Calculations on the gas-phase dissociation WF5(OtBu)⁻ → WF4(OtBu) + F⁻ with ωB97M-V//ωB97X-D3(BJ) (remark: not checked against measurements) yield a dissociation energy at 0 K of 4.07 eV.
Calculations on the reaction CH3C* + O* → CH2C* + OH* on Ir(211) with r²SCAN+rVV10//rev-vdW-DF2 (remark: not checked against measurements) yield a reaction energy (each species adsorbed separately) of 0.03 eV.
Calculations on wurtzite-type AlN with beryllium substituted on 8.33% and zirconium on 8.33% of the cation sites (stress-free, one quasi-random Al40Be4Zr4N48 cell) with HSE06 hybrid DFT yield a longitudinal sound speed along c at open circuit of 9.72 km/s.
With scalar-relativistic r²SCAN, we obtain for a neutral Br atom interacting with a neutral Nb atom in vacuum (lowest electronic state found, positive if the Nb end is positive) a dipole moment (0.7 Å apart) of -3.10 D, a dipole moment (0.8 Å apart) of -3.33 D, a dipole moment (0.9 Å apart) of -3.12 D, a dipole moment (1 Å apart) of -2.09 D, a dipole moment (1.1 Å apart) of -0.90 D and a dipole moment (1.2 Å apart) of -1.36 D.
With HSE06 hybrid DFT, we obtain for wurtzite-type GaN with lithium substituted on 12.5% and niobium on 12.5% of the cation sites (stress-free, one quasi-random Ga36Li6Nb6N48 cell, single domain) (remark: not checked against measurements; functionals disagree widely) a piezoelectric constant e33 of -0.54 C/m².
Calculations on hydrolytic Si–N scission mediated by aqueous H3PO4 in a Si(OH)3-NHSiH3 cluster representing silicon nitride (3 further explicit waters, etchant at 1 mol/L, associative path) with ωB97M-V/SMD//B3LYP-D4 (remark: this method missed its lab check; the change with temperature is unreliable; ωB97M-V's Si-N barriers are far below those from measured etch rates) yield a Gibbs energy barrier at 80 °C (largest rise from the reactants or any minimum reached first) of 52.5 kJ/mol, a log10 of the Eyring rate per bond in s⁻¹ (80 °C, 1 mol/L of etchant) of 5.1, a Gibbs energy barrier at 160 °C (largest rise from the reactants or any minimum reached first) of 69.9 kJ/mol and a log10 of the Eyring rate per bond in s⁻¹ (160 °C, 1 mol/L of etchant) of 4.5.
With DFT-LDA, we obtain for R-stacked bilayer MoSe2 sliding from the AbA BcB to the AbA CaC configuration (at -2% biaxial strain, sites lettered from the bottom, anions in capitals) (remark: not checked against measurements) a 2D elastic constant C11 of one layer of 145.1 N/m and a 2D elastic constant C12 of one layer of 28.9 N/m.
With DFT (PBEsol), we obtain for the point defect H_i in fcc Ni (in the lowest form on its migration path) (remark: the same calculation in RPBE missed its lab check) a relaxation volume of 2.2 Å³.
With r²SCAN+rVV10 with HSE06 band edges + a hydrogenic model with r²SCAN's band mass, we obtain for the point defect Sc_Sn in alpha-SnO (remark: an unsure finite-size correction; less sure for a partly filled d or f shell; this method missed its lab check) a transition level above valence band (+1/0) of 0.26 eV and a transition level below conduction band (+1/0) of 0.01 eV.
With r²SCAN on HSE06 geometries, we obtain for interstitial Ni in 4H-SiC (space group P63mc) (4H polytype, charge +1, spin 1/2, about Cs symmetry, nucleus: Si with 4 C at 1.85 to 2.00 Å and 1 Ni at 2.26 Å, 2.26 Å from the atom with the most spin) a net spin on the atom (in its Voronoi cell) of 0.019 electrons.
Calculations on GaAs (F-43m) with 6.25% of the Ga atoms replaced by Zn (1.4×10²¹ cm⁻³) (periodic array of neutral dopants, at the undoped r2SCAN lattice) with r2SCAN meta-GGA yield a mean linear lattice strain if the cell were freed of -0.074 % and a linear lattice strain per dopant density of -0.54 Å³.
With harmonic transition-state theory on rev-vdW-DF2, we obtain for detachment of CH2CHCH2 from surface-bound Al(CH2CHCH2), with both CH2CHCH2 and Al staying adsorbed, on Al/Co-terminated CoAl(110) (remark: this method missed its lab check on barriers) a log10 of the forward rate constant in s⁻¹ (200 °C) of 5.0, a log10 of the forward rate constant in s⁻¹ (300 °C) of 6.5, a log10 of the forward rate constant in s⁻¹ (400 °C) of 7.6 and a log10 of the backward rate constant in s⁻¹ (300 °C, per site at unit coverages) of 7.6.
Calculations on the reaction Ti(C6H6)2(g) + Al(CH3)3(g) → TiAl(s) + 2 C6H6(g) + 3/4 C2H4(g) + 3/2 CH4(g) with ωB97M(2) with measured sublimation enthalpies and rev-vdW-DF2's formation energy of the solid (remark: the same calculation in ωB97M-V missed its lab check) yield a reaction enthalpy at 298 K of -0.92 eV.
With rev-vdW-DF2, we obtain for cluster of 2 Sb atoms on freestanding single-layer MoS2 with one S vacancy per 16 top-layer S sites (lowest form found, unreacted with the surface) (remark: the same calculation in r2SCAN+rVV10 missed its lab check; each separated part has a vacancy of its own; the flat form isn't level) a binding energy per atom against isolated adatoms (positive if bound) of -0.88 eV and an energy to detach one atom as an isolated adatom of -1.75 eV.
With PBE0-D3(BJ)/SMD//B3LYP-D4, we obtain for Si-N bond breaking in silicon nitride (modeled by the cluster Si(NH2)3-NHSiH3) by an aqueous etchant of HF plus HCl (3 further explicit waters, etchant at 1 mol/L, its parts already together, associative path) (remark: this method missed its lab check; the change with temperature is unreliable; probably overstates the barrier, as another protonated group would leave first; ωB97M-V's Si-N barriers are far below those from measured etch rates) a log10 of the Eyring rate per bond in s⁻¹ (80 °C, 1 mol/L of preassociated etchant) of 3.7.
With rev-vdW-DF2//r²SCAN+rVV10, we obtain for the etch step (*N)2(*NH)TiF + H2O(g) → (*N)2TiF(OH)···*NH2 (H2O adding across the Ti-N back bond (to *NH); Ti in place of the reacting Si atom) on β-Si3N4(0001) with 6.0 NH2 and 6.0 NH per nm² (1.50 nm² cell) (remark: r2SCAN+rVV10 missed its lab check on barriers) an activation barrier (from the adsorbed state) of 0.72 eV, a transition-state energy (relative to the separated reactants) of 0.20 eV and a reverse barrier of 0.56 eV.
With ωB97M-V//ωB97X-D3(BJ), we obtain for the gas-phase dissociation BMe(NH2)⁺ → BMe + NH2⁺ (remark: not checked against measurements) a dissociation energy at 0 K of 9.67 eV.
With r²SCAN with HSE06 band edges, we obtain for the point defect B_O in sinoite (Si2ON2) (in the growth that favours it most, with chemical potentials relative to the elements of -0.51 eV for B and -4.66 eV for O) (remark: not checked against measurements) a formation energy with Fermi level at valence band top (charge +2) of 1.51 eV, a formation energy with Fermi level at valence band top (charge +1) of 2.41 eV, a formation energy with Fermi level at valence band top (charge 0) of 4.74 eV, a formation energy with Fermi level at valence band top (charge -1) of 8.43 eV, a formation energy with Fermi level at valence band top (charge -2) of 13.78 eV and a formation energy with Fermi level in mid gap of 4.74 eV.
Calculations on the band of the antisymmetric Si-Cl stretch of Cl bonded to Si (3 modes per cell) at the reacting site after the step O-H* + Si2Cl6 → O-Si(SiCl3)Cl2* + HCl (SiCl3 = trichlorosilyl) on amorphous SiO2 with a surface OH density of 4.1 nm⁻² (1.5 nm² cell) with r²SCAN+rVV10 (remark: such values missed their lab check in r2SCAN+rVV10; one small patch, and a learned potential made the glass; the product may have lower forms) yield a harmonic wavenumber of the band's lowest mode of 565 cm-1 and a harmonic wavenumber of the band's highest mode of 611 cm-1.
With r²SCAN+rVV10, we obtain for an unsupported (-111) nanosheet comprising 5 cationic layers of m-ZrO2 (P21/c) (with 4 H2O taken up on each face per 44 Å² cell) (remark: not checked against measurements) a change from the bulk in the spacing between cation layers 1 and 2 (counted from the surface, mean of both faces) of 0.0 % and a change from the bulk in the spacing between cation layers 2 and 3 (counted from the surface, mean of both faces) of 0.3 %.
With r²SCAN+rVV10//rev-vdW-DF2, we obtain for Ta(CH3)2(a) + H(a) → Ta(CH3)(a) + CH4(a) on TaSi2(10-12) (Si-terminated) (remark: the same calculation in rev-vdW-DF2 missed its lab check) an activation barrier from the separately adsorbed reactants of 0.91 eV.
With transition-state theory on r²SCAN-D4//PBE0-D3(BJ), we obtain for the gas-phase reaction PH2(NMe2) → PH + HNMe2 (remark: not checked against measurements; the saddle lies below the separated products; the products need a change of spin) a log10 of the high-pressure rate constant in s⁻¹ (200 °C) of -9.3, a log10 of the high-pressure rate constant in s⁻¹ (300 °C) of -5.3 and a log10 of the high-pressure rate constant in s⁻¹ (400 °C) of -2.6.
Calculations on MoCl5 adsorbed on a full inhibitor layer of trimethoxy(propyl)silane (bound by Si(nPr)(OMe)3 + H* → SiC5H13O2* + CH4O; 1.8 per nm²), less one molecule per cell, on H/O/TiN(111) with a full O layer on the next-layer N sites and an H:O ratio of 1:3, H sitting on O (1.62 nm² cell, gas at 10 Pa) with transition-state theory on rev-vdW-DF2//r²SCAN+rVV10 (remark: not checked against measurements; each molecule is taken to wait as the bound ion; the adsorbed precursor is ionized, so this holds only at about one per cell; with estimated vibrations) yield a log10 of the equilibrium fractional coverage by the intact molecule, ignoring reactions (400 °C) of -0.1.
With r²SCAN+rVV10, we obtain for BF3 adsorbate on a clean CoSi2(111) substrate ending in a Si/Co/Si trilayer (coverage 0.91 per nm², intact) (remark: at best metastable, as a reacted form is lower in r2SCAN+rVV10) a shortest nonbonded distance from adsorbate B to surface Co of 3.67 Å and a largest change in B-F bond length on adsorption of 0.003 Å.